Simulation summary

PET-OMat-S (machine-learned potential) run on MnCo5 (P4/mmm, no. 123), (101) surface plane, 7.1 Å thick layer finished: surface energy = 2.5 J/m2